DFT results

| Crystal | Space group | Functional | Remark | Result |
|---|---|---|---|---|
| magnesium zinc selenide (MgZn2Se3) | Cc, monoclinic | r²SCAN | signs depend on the cell's orientation | d31 0.8 pC/N; d32 0.8 pC/N; d33 -1.6 pC/N; d35 -0.2 pC/N |
| ferroelectric orthorhombic hafnia | - | r²SCAN | - | percentage lattice strain Δa/a at 1% volume dilatation 0.36; axial strain εb (%) at a volume strain of 1% 0.29; linear strain along c (%) per 1% increase in volume 0.35 |